Calculated properties

1. triclinic Ta-Nb-Pd compound Ta2Nb5Pd2 (P-1, No. 2): r²SCAN tantalum 5d occupation number per atom 4.0, normalized first moment of the occupied Ta 5d projected density of states about E_F -1.96 eV, niobium 4d occupation number per atom 4.2, normalized first moment of the occupied Nb 4d projected density of states about E_F -1.92 eV, palladium 4d occupation number per atom 9.1, normalized first moment of the occupied Pd 4d projected density of states about E_F -3.65 eV
2. orthorhombic AuBaGeSi2Sr (Fmmm, No. 69): r²SCAN germanium 4p occupation number per atom 3.5, normalized first moment of the occupied Ge 4p projected density of states about E_F -2.82 eV, silicon 3p occupation number per atom 3.4, normalized first moment of the occupied Si 3p projected density of states about E_F -2.85 eV
3. orthorhombic Fe-Ni compound FeNi2 (Immm, No. 71): r²SCAN iron 3d occupation number per atom 6.6, normalized first moment of the occupied Fe 3d projected density of states about E_F -3.24 eV, nickel 3d occupation number per atom 8.8, normalized first moment of the occupied Ni 3d projected density of states about E_F -2.22 eV
4. Sc2Zn2Ga (P4/mbm): r²SCAN scandium 3d occupation number per atom 2.0, normalized first moment of the occupied Sc 3d projected density of states about E_F -1.24 eV, zinc 3d occupation number per atom 9.9, normalized first moment of the occupied Zn 3d projected density of states about E_F -7.31 eV, gallium 4s occupation number per atom 1.4, normalized first moment of the occupied Ga 4s projected density of states about E_F -6.48 eV
5. trigonal GeSb6Ti10 (P-31m, No. 162): r²SCAN antimony 5s occupation number per atom 1.5, normalized first moment of the occupied Sb 5s projected density of states about E_F -10.63 eV, antimony 5p occupation number per atom 3.7, normalized first moment of the occupied Sb 5p projected density of states about E_F -4.09 eV
6. tetragonal Sc-Fe-Rh compound ScFe3Rh4 (P4/mmm, No. 123): r²SCAN scandium 3d occupation number per atom 1.9, normalized first moment of the occupied Sc 3d projected density of states about E_F -3.19 eV, iron 3d occupation number per atom 6.4, normalized first moment of the occupied Fe 3d projected density of states about E_F -4.14 eV, rhodium 4d occupation number per atom 8.4, normalized first moment of the occupied Rh 4d projected density of states about E_F -3.26 eV
7. (C8H12N2)(C2H2O4) (P-1): r2SCAN+rVV10 nitrogen 2p occupation number per atom 3.5, normalized first moment of the occupied N 2p projected density of states about the VBM -4.18 eV
8. tetragonal magnesium manganese cobalt carbide (MgMnCo2C) (P4/mmm, No. 123): r²SCAN manganese 3d occupation number per atom 5.7, normalized first moment of the occupied Mn 3d projected density of states about E_F -2.85 eV, cobalt 3d occupation number per atom 7.8, normalized first moment of the occupied Co 3d projected density of states about E_F -2.46 eV, carbon 2p occupation number per atom 3.7, normalized first moment of the occupied C 2p projected density of states about E_F -5.30 eV
9. rhombohedral Mo6S8Sb (R-3, No. 148): r²SCAN molybdenum 4d occupation number per atom 5.2, normalized first moment of the occupied Mo 4d projected density of states about E_F -2.64 eV, antimony 5s occupation number per atom 1.9, normalized first moment of the occupied Sb 5s projected density of states about E_F -8.80 eV, antimony 5p occupation number per atom 2.3, sulfur 3p occupation number per atom 4.5
10. Sr3SbAs (P21/c): r2SCAN+rVV10 arsenic 4p occupation number per atom 4.9, normalized first moment of the occupied As 4p projected density of states about the VBM -1.09 eV
11. monoclinic ClO2SrTl (P2_1/m, No. 11): r²SCAN oxygen 2p occupation number per atom 5.0, normalized first moment of the occupied O 2p projected density of states about the VBM -1.33 eV
12. monoclinic thallium silver neptunium sulfide (Tl3AgNp2S6) (C2/m, No. 12): r2SCAN+rVV10 neptunium 5f occupation number per atom 3.9, normalized first moment of the occupied Np 5f projected density of states about the VBM -1.00 eV, sulfur 3p occupation number per atom 4.5, normalized first moment of the occupied S 3p projected density of states about the VBM -2.49 eV
13. monoclinic La-Cu-Sn compound La2CuSn2 (C2/m, No. 12): r²SCAN tin 5s occupation number per atom 1.4, normalized first moment of the occupied Sn 5s projected density of states about E_F -7.56 eV, tin 5p occupation number per atom 2.9, normalized first moment of the occupied Sn 5p projected density of states about E_F -2.29 eV
14. orthorhombic La-Pt-Sn compound La3Pt4Sn4 (Immm, No. 71): r²SCAN lanthanum 5d occupation number per atom 2.2, normalized first moment of the occupied La 5d projected density of states about E_F -2.77 eV, lanthanum 4f occupation number per atom 0.2, normalized first moment of the occupied La 4f projected density of states about E_F -2.18 eV, platinum 5d occupation number per atom 9.0, normalized first moment of the occupied Pt 5d projected density of states about E_F -3.65 eV
15. Pt5AlSn (P4/mmm): r²SCAN platinum 5d occupation number per atom 9.0, normalized first moment of the occupied Pt 5d projected density of states about E_F -3.30 eV, aluminum 3p occupation number per atom 2.1, normalized first moment of the occupied Al 3p projected density of states about E_F -4.99 eV, tin 5s occupation number per atom 1.4, normalized first moment of the occupied Sn 5s projected density of states about E_F -8.05 eV
16. RbMnPaSe4 (P21/m): r2SCAN+rVV10 rubidium 4p occupation number per atom 6.0, normalized first moment of the occupied Rb 4p projected density of states about the VBM -11.19 eV, manganese 3d occupation number per atom 5.3, normalized first moment of the occupied Mn 3d projected density of states about the VBM -3.05 eV, protactinium 6d occupation number per atom 2.7, protactinium 5f occupation number per atom 1.7